DFT results

diffusion of the Mo vacancy along the coincidence interface of tetragonal MoSi2(110) with bcc Ta(110), matched at 3:7 surface cells, rotated by 24.7°, Ta strained by 1.4% and -3.1% / RPBE (remark: the same calculation in r2SCAN missed its lab check; an idealized interface) / migration barrier (along [-111]) 3.53 eV / migration barrier (in the plane, perpendicular to [-111]) 3.57 eV / migration barrier in the easiest direction minus the bulk's -1.80 eV / migration barrier in the easiest direction minus the bulk's, plus the segregation energy -2.80 eV
TaC [Fm-3m], Ru migration by the interstitial mechanism / r2SCAN (remark: not checked against measurements) / migration barrier (in all three dimensions) 1.15 eV / solution energy at the highest saddle (against bulk Ru) 10.06 eV
Si_ad on Ni/Si-terminated L1_2-Ni3Si(110), ideal cut, lowest-energy termination / PBEsol (remark: the same calculation in r2SCAN missed its lab check on pure metals' adatoms) / migration barrier (along [001]) 1.15 eV / activation energy of diffusion, formation plus migration (along [001], stoichiometric crystal at 300 °C) 2.26 eV
diffusion of the Si self-interstitial along the (103)[010] symmetric tilt grain boundary in C11b WSi2 / PBEsol (remark: not checked against measurements) / migration barrier (along [010]) 0.51 eV / migration barrier (along [-301]) 2.06 eV / migration barrier in the easiest direction minus the bulk's 0.08 eV / migration barrier in the easiest direction minus the bulk's, plus the segregation energy -1.57 eV
Al_ad on Al/Ru-terminated Ru2Al3(112) (Os2Al3 type), ideal cut, lowest-energy termination / RPBE (remark: the same calculation in r2SCAN missed its lab check on pure metals' adatoms; a lower path may exist; this ideal face wouldn't be stable in equilibrium; uses lower magnetic states in which it wasn't relaxed) / migration barrier (across [-110]) 1.48 eV
dititanium nitride (Ti2N) [P42/mnm], germanium diffusion by exchange with a vacancy, on Ti's site, paired with a vacancy of Ti / RPBE on r2SCAN geometries (remark: not checked against measurements; activation energies built on it missed their lab check) / migration barrier (along [001]) 2.61 eV / upper bound on the migration barrier (in all three dimensions) 2.91 eV / top of the highest hop in which the guest moves (above the lowest guest-vacancy pair) 1.07 eV
4H-silicon carbide, interstitial palladium (Pd_i) diffusion, path: the lowest for long-range travel within one plane, charge 0 / HSE06 (remark: not checked against measurements) / migration barrier 0.87 eV
diffusion of the Mo self-interstitial along the (114)[1-10] symmetric tilt grain boundary in C11b MoSi2 / RPBE (remark: not checked against measurements; a path might leave an antisite behind; may depend on the cell's width) / migration barrier (along [22-1]) 2.35 eV / migration barrier in the easiest direction minus the bulk's 0.97 eV / migration barrier in the easiest direction minus the bulk's, plus the segregation energy -4.37 eV
ZrC [Fm-3m], Ru migration by the vacancy mechanism, on C's site, paired with a vacancy of C / RPBE on r2SCAN geometries (remark: not checked against measurements; activation energies built on it missed their lab check) / migration barrier (in all three dimensions) 2.11 eV / top of the highest hop in which the guest moves (above the lowest guest-vacancy pair) 0.22 eV
nickel monosilicide (NiSi) [Pnma], iron diffusion by exchange with a vacancy, on Ni's site, paired with a vacancy of Ni, axes b < a < c / r2SCAN (remark: not checked against measurements; an upper bound; activation energies built on it missed their lab check) / migration barrier (along [010]) 2.51 eV / upper bound on the migration barrier (in all three dimensions) 2.86 eV / top of the highest hop in which the guest moves (above the lowest guest-vacancy pair) 2.39 eV
diffusion of the interstitial O along the (211) twin boundary in θ-CuAl2 / r2SCAN (remark: not checked against measurements) / migration barrier (along [01-1]) 1.65 eV / migration barrier (in the plane, perpendicular to [01-1]) 1.65 eV / migration barrier in the easiest direction minus the bulk's 0.29 eV / migration barrier in the easiest direction minus the bulk's, plus the segregation energy -0.11 eV
Zr adatom on the Si-terminated ZrSi(010) surface (CrB structure), ideal cut, lowest-energy termination / r2SCAN (remark: this method missed its lab check on pure metals' adatoms; uses lower magnetic states in which it wasn't relaxed) / migration barrier (along [001]) 0.30 eV / activation energy of diffusion, formation plus migration (along [001], stoichiometric crystal at 300 °C) 2.93 eV / migration barrier (across [001]) 0.17 eV / activation energy of diffusion, formation plus migration (across [001], stoichiometric crystal at 300 °C) 2.80 eV